Calculated properties

## monoclinic PbSn4O9 (C2, No. 5)
MACE-MPA-0 (machine-learned potential) results
lowest optical phonon frequency at Γ (imaginary shown as negative): 33.62 cm⁻¹

## C15 ScAl2, cell parameters taken from UAl2
PBEsol results
lowest optical phonon frequency at Γ (imaginary shown as negative): 153.1 cm⁻¹

## orthorhombic Mg2Y3In (Cmmm, No. 65)
MACE-MPA-0 (machine-learned potential) results
lowest optical phonon frequency at Γ (imaginary shown as negative): 51.53 cm⁻¹

## triclinic C3H5NO2 (P-1, No. 2)
r2SCAN+D3(BJ) results
lowest optical phonon frequency at Γ (imaginary shown as negative): 78.13 cm⁻¹

## cubic Na2CdZnF6 (Fm-3m, No. 225)
PBEsol results
lowest optical phonon frequency at Γ (imaginary shown as negative): -136.4 cm⁻¹

## tetragonal Ca3Ga (P4/mmm, No. 123)
r2SCAN results
lowest optical phonon frequency at Γ (imaginary shown as negative): 84.87 cm⁻¹

## Sn3Ge7Si2 (Cm)
PET-OMat-S (machine-learned potential) results
lowest optical phonon frequency at Γ (imaginary shown as negative): 26.61 cm⁻¹

## orthorhombic Nb2P3 (Cmcm, No. 63)
PET-MAD-S 1.6 (machine-learned potential) results
lowest optical phonon frequency at Γ (imaginary shown as negative): 76.90 cm⁻¹

## tetragonal Ca2ScCu4Ge3 (P-4m2, No. 115)
PBEsol results
lowest optical phonon frequency at Γ (imaginary shown as negative): 66.22 cm⁻¹

## tetragonal BeCdSnGeP4 (I-4, No. 82)
MACE-MPA-0 (machine-learned potential) results
lowest optical phonon frequency at Γ (imaginary shown as negative): 76.92 cm⁻¹

## tetragonal V5WFe4 (P4/mmm, No. 123)
PBEsol results
lowest optical phonon frequency at Γ (imaginary shown as negative): 60.07 cm⁻¹

## YScS (P4/nmm)
PBEsol results
lowest optical phonon frequency at Γ (imaginary shown as negative): 138.2 cm⁻¹

## tetragonal Fe14CoPt (I4/mmm, No. 139)
MACE-MPA-0 (machine-learned potential) results
lowest optical phonon frequency at Γ (imaginary shown as negative): 114.0 cm⁻¹

## trigonal SrLaZn2Si2 (P-3m1, No. 164)
SG4 results
lowest optical phonon frequency at Γ (imaginary shown as negative): 96.57 cm⁻¹

## orthorhombic TiNi3 (Pmmn, No. 59)
SevenNet-l3i5 (machine-learned potential) results
lowest optical phonon frequency at Γ (imaginary shown as negative): 117.1 cm⁻¹

## tetragonal ScCu2O4 (I41/a, No. 88)
MACE-MPA-0 (machine-learned potential) results
lowest optical phonon frequency at Γ (imaginary shown as negative): 160.8 cm⁻¹

## triclinic C6H3F5O3Se (P-1, No. 2)
MACE-MPA-0+D3(BJ) (machine-learned potential) results
lowest optical phonon frequency at Γ (imaginary shown as negative): 21.66 cm⁻¹

## triclinic PdTe2Br6 (P-1, No. 2)
rVV10 results
lowest optical phonon frequency at Γ (imaginary shown as negative): 28.37 cm⁻¹

## hexagonal SiSn (P63mc, No. 186), (0001) biaxial strain, ε = +3%
PET-OMAD-S (machine-learned potential) results
lowest optical phonon frequency at Γ (imaginary shown as negative): 49.71 cm⁻¹

## As2SnTeSe4 (P1)
PET-OMAD-S+D3(BJ) (machine-learned potential) results
lowest optical phonon frequency at Γ (imaginary shown as negative): 51.13 cm⁻¹

## Mn4PdFe (Amm2)
MACE-MPA-0 (machine-learned potential) results
lowest optical phonon frequency at Γ (imaginary shown as negative): 79.10 cm⁻¹

## rhombohedral Pb2Hg2SnSe5 (R3m, No. 160)
PET-MAD-S 1.6 (machine-learned potential) results
lowest optical phonon frequency at Γ (imaginary shown as negative): -45.75 cm⁻¹

## Y6In2O (Fm-3m)
PBEsol results
lowest optical phonon frequency at Γ (imaginary shown as negative): 59.29 cm⁻¹

## orthorhombic Ca2Pt2Hg (Immm, No. 71)
PBEsol results
lowest optical phonon frequency at Γ (imaginary shown as negative): 52.98 cm⁻¹